* Al solute atom in the Σ9 (114)/[1-10] symmetric tilt GB of face-centred cubic Rh, segregation site: most open Rh, boundary area per solute atom = 1.23 nm²: r2SCAN (remark: this method missed its lab check) segregation energy ΔE_seg from a bulk Rh substitutional site (negative if bound) -0.12 eV
* dititanium nitride in P4_2/mnm, vacancy-assisted Ni migration, replacing titanium, with a titanium-site vacancy as its partner: r2SCAN Ni magnetic moment in the lowest-energy configuration 0.0 Bohr magnetons, ground-state relaxation volume -6.9 Å³, shortest Ni-N distance in the lowest-energy state 1.99 Å
* δ-Ni2Al3, geometry optimized at the r²SCAN level: HSE06 ρ₀λ product along a (constant mean free path approximation) 11.9 ×10⁻¹⁶ Ω m², resistivity–mean free path product for transport along c, constant-λ approximation 18.9 ×10⁻¹⁶ Ω m², resistivity-mean free path product ρλ in the constant-λ approximation (from the orientationally averaged conductivity) 13.6 ×10⁻¹⁶ Ω m²
* Sr2Pt2Cd in Immm, crystal structure from r²SCAN, cell edges a, b, c in order of increasing length: PBEsol + Boltzmann transport with a constant mean free path (remark: not checked against measurements) transverse orbital magnetoresistance Δρ/ρ at Bλ = 100 T nm (averaged over three axes) 0.93 %, transverse orbital magnetoresistance Δρ/ρ at Bλ = 1000 T nm (averaged over three axes) 30 %, orbital Δρ∥/ρ0 averaged over three axes at Bℓ = 100 T·nm 0.46 %, orbital Δρ∥/ρ0 averaged over three axes at Bℓ = 1000 T·nm 13 %
* gaseous BMe2F⁺, doublet, cation of: fluorodimethylborane: ωB97X-D3(BJ) zero-point energy correction 2.088 eV
* LiRuGa2 in Fm-3m, r2SCAN structure: LAK ρ₀λ product (constant mean free path approximation) 8.79 ×10⁻¹⁶ Ω m²
* amorphous indium-gallium oxide (1:1 In:Ga), In atom (neighbours O at 2.04, 2.07, 2.09 and 2.10 Å; nearest metal Ga at 3.17 Å; 2.56 Å from the defect) at an O vacancy (charge +1; the missing O was bonded to 3 In and 1 Ga; nearest metals In at 1.9 Å, In at 2.1 Å, Ga at 2.4 Å, In at 2.6 Å and In at 3.8 Å): r2SCAN (remark: not checked against measurements; a learned potential made the glass; this method's Ga and In couplings were 30 to 70% too small in two measured radicals; the isotropic part lacks core polarization; this form is never the stable one in HSE06) ¹¹⁵In hyperfine tensor average (Axx + Ayy + Azz)/3 94.0 MHz, smallest-magnitude principal value of the ¹¹⁵In hyperfine tensor 88.0 MHz, ¹¹⁵In hyperfine interaction along the principal axis of second-strongest coupling 89.0 MHz, A_max(¹¹⁵In) (hyperfine principal value of largest magnitude) 104 MHz
* Si52N56H16 model of Si-rich a-SiN:H with 13% hydrogen content, reaction Si-Si + HF → Si-F + H-Si of one molecule with one Si-Si bond, at one 2.33 Å bond picked as typical, with the attacked Si bonded to 3 N and 1 Si, and the leaving Si to 2 N and 2 Si at angles of 102°, 111° and 134° to the bond, in the product: r2SCAN+rVV10 (remark: the glass is a bond-switching model) QTAIM charge of the attacked Si center 3.11 e, Bader charge q(Si) of the leaving atom 2.20 e, q_Bader(F of the molecule) -0.89 e, Bader charge of the transferred hydrogen -0.67 e